First-principles data

DFT (PBEsol) predicts that Hf<sub>2</sub>N<sub>2</sub>Se (P6<sub>3</sub>/mmc, #194) has a C<sub>13</sub> of 101.2 GPa, a C<sub>33</sub> of 274.4 GPa, a C<sub>44</sub> of 86.58 GPa, a polycrystalline Poisson's ratio ν (Hill average) of 0.302, a v<sub>L</sub> (polycrystal) of 5.134 km s⁻¹ and a transverse sound velocity v<sub>t</sub> of the polycrystalline aggregate of 2.736 km s⁻¹.